Simulation summary

According to HISS + one-dimensional multiphonon theory with HSE06 coupling, a carbon–vacancy defect pair (C_N–Va_Al) in AlN (spin-polarized, total moment 1 μB at charge state -1 and 0 μB at charge state -2) (remark: one charge is never the lowest (negative U); from an extrapolated curve; other routes probably dominate; such values missed their lab check badly, and real capture can be far faster) has a direct multiphonon capture cross-section at 300 K (hole capture at charge -2) of 1.9e-22 cm².